AuScSSe (No. 156), 2D form, 1-layer / DFT (LDA) (remark: doubtful) / ionization potential 5.36 eV
KNaH2 (P4/mmm), (110) surface, 10.3 Å film / optB88-vdW / ionization potential 3.86 eV
rock-salt NaI(110) surface, film thickness 6.8 Å / HSEsol / ionization potential 6.14 eV [expt.: NaI (Fm-3m): ionisation energy = 7.26 eV (photoelectric threshold)]
InSb-I(110) surface, film thickness 9.3 Å / HSE06+D3(BJ) / ionization potential 4.95 eV [expt.: ionisation energy = 4.77 eV (single crystal, (110) face, photoelectric threshold)]
ordered PbS0.5Se0.5(11-20) surface (No. 166), film thickness 4.3 Å / DFT-HSE06 / ionization potential 5.22 eV
ordered ZnS0.25Se0.5Te0.25(11-20) surface (No. 156), film thickness 10.0 Å / r²SCAN+rVV10 / ionization potential 5.62 eV
ZrTiO4 (Pmn21), (100) surface, 5.8 Å film / optB88-vdW / ionization potential 7.75 eV
beta-Si3N4(0001) surface, film thickness 4.4 Å / PBEsol+D3(BJ) / ionization potential 5.82 eV
1T-HfS2 (No. 164), 2D form, number of layers: 2 / DFT (LDA) / ionization potential 6.25 eV
ZnSnSb2, thin film exposing the (110) face, about 9 Å thick, with phosphorus in place of the outermost antimony / HSE06@PBE / ionization potential 5.15 eV
wurtzite GaSb(10-10) surface, film thickness 3.8 Å / DFT-PBE / ionization potential 4.93 eV [expt.: GaSb (F-43m): ionisation energy = 4.91 eV]
Sb2Te3 (No. 166), 2D form, 1-layer / DFT-HSE06 / ionization potential 5.12 eV
MgPbS2(010) surface (No. 59), film thickness 14.2 Å / DFT-r2SCAN / ionization potential 4.74 eV
GeZrO4 (Cmmm), (100) surface, 13.2 Å film / DFT-PBE / ionization potential 7.68 eV
theta-Al2O3 (C2/m), (001) surface, 11.0 Å film / DFT-r2SCAN / ionization potential 6.85 eV
ordered Sn0.5Ge0.5Se (No. 26), 2D form, number of layers: 5 / rSCAN (remark: doubtful) / ionization potential 5.14 eV
TiO2(10-11) surface (No. 180), film thickness 7.8 Å / DFT-PBEsol / ionization potential 7.92 eV [expt.: TiO2 (anatase, I41/amd): ionisation energy = 7.3 eV (valence band maximum relative to vacuum)]
In5GaN6(10-10) surface (No. 157), film thickness 10.4 Å / DFT-PBEsol / ionization potential 5.33 eV
Janus SnSSe (No. 156), 2D form, number of layers: 3 / r²SCAN+D3(BJ) (remark: doubtful) / ionization potential 6.65 eV
monoclinic ZnWO4(001) surface, film thickness 12.3 Å / HSE06@PBE / ionization potential 8.96 eV
cubic GeTe (Fm-3m), (100) surface, 6.0 Å film / DFT-r2SCAN / ionization potential 3.99 eV
MoW2S6, Vac_Mo^{0} defect in a sheet, periodic cell with 36 atoms / PBE+rVV10L / ionization potential 5.66 eV
CuGaSeTe (Cc), (010) surface, 12.3 Å film / DFT-PBE / ionization potential 4.84 eV
InGaAlN3(010) surface (No. 8), film thickness 14.7 Å / DFT-PBE / ionization potential 5.22 eV